First-principles data

formula & space group & method & remark & ΔH$_{mix}$ relative to AgZnInTe$_3$ (Cm) and AgZnInSe$_3$ (Cm) [meV/atom] \\
\hline
In$_2$Zn$_2$Ag$_2$TeSe$_5$ & P1, #1 & r2SCAN+D4+SOC & doubtful: it includes the strain energy of another functional's geometry & 6.010 \\
In$_2$Zn$_2$Ag$_2$Te$_3$Se$_3$ & P1, #1 & r2SCAN+D4+SOC & doubtful: it includes the strain energy of another functional's geometry & 10.71 \\